Computed values

H3O⁺-assisted cleavage of the Sc–O bond by HF in water for the Sc(OH)2(H2O)-OSc(OH)2(H2O) cluster model of Sc2O3 (via initial addition of the incoming ligand to the metal, 1 M etchant as a preformed complex, 3 added explicit waters) was studied in LC-ωPBE-D3(BJ)/SMD//B3LYP-D4 (remark: this method missed its lab check; includes the metal's uptake of water; the metal may hold too few waters; forms with a further bridge, which can be much lower, were left out), where its complexation free energy at 25 °C (reactant complex minus separated reactants) equals -160.8 kJ mol⁻¹, its free energy of the Sc–F bond-forming transition state TS1 relative to the isolated reactants at 25 °C equals -134.2 kJ mol⁻¹, its free energy of the second transition state (Sc–O bond breaking) relative to the isolated reactants at 25 °C equals -140.8 kJ mol⁻¹ and its Gibbs free energy of the product complex relative to the separated reactants at 25 °C equals -177.1 kJ mol⁻¹.
the first transition state in the aqueous oxidation of the Si-H bond of SiH2(GeH3)-H (a cluster model of SiGe) by H2O2 with NH3 (3 further explicit waters, etchant at 1 mol/L, its parts already together, multistep oxidation; at this point: Si-O forms) was studied in B3LYP-D4/C-PCM, where its Si–H(leaving group) distance equals 1.484 angstrom, its imaginary frequency magnitude equals 78 cm⁻¹, its Si···O distance for the bond being formed equals 2.299 angstrom and its bond angle between the attacking and departing groups equals 82 deg.